Calculated properties

[r²SCAN] Cu2GeSSe2 (Cmc21): lowest ω_opt(Γ) (< 0 if imaginary) = 53.63 cm-1, κl,avg (300 K) = 5.421 W/m·K, orientation-averaged phonon thermal conductivity at 300 K for isotopically pure material = 5.468 W/m·K
[PBEsol] ordered Ta0.5Nb0.5W (Pm): lowest ω_opt(Γ) (< 0 if imaginary) = 138.5 cm-1, electron-phonon coupling strength λ = 0.316, electron mean free path (EMFP) at 300 K = 12.68 nm
[r²SCAN] scheelite SrWO4 (I41/a), -0.8% uniaxial strain along [110]: lowest ω_opt(Γ) (< 0 if imaginary) = 73.95 cm-1, average high-frequency dielectric constant = 3.350, mean long-wavelength refractive index = 1.830; vs observed: unstrained SrWO4 (I41/a): refractive index 1.8719 (at 589 nm, along c)
[r²SCAN] AuCuPt2 (P4/mmm), keeping the Ni2AuCu lattice: lowest ω_opt(Γ) (< 0 if imaginary) = 151.7 cm-1
[SevenNet-l3i5 (machine-learned potential)] ordered Ca3Si0.5Ge0.5O (Imm2), at a pressure of 2 GPa: lowest ω_opt(Γ) (< 0 if imaginary) = -25.65 cm-1
[HSE06] CSnTi3 (Pm-3m): lowest ω_opt(Γ) (< 0 if imaginary) = 170.5 cm-1
[r2SCAN+D3(BJ)] C6N6O3 (P63/m): lowest ω_opt(Γ) (< 0 if imaginary) = 65.90 cm-1
[SevenNet-0+D3(BJ) (machine-learned potential)] Al2Bi3GaH3Rb3 (R3), +3% strain along [1-100], no Poisson relaxation: lowest ω_opt(Γ) (< 0 if imaginary) = 41.85 cm-1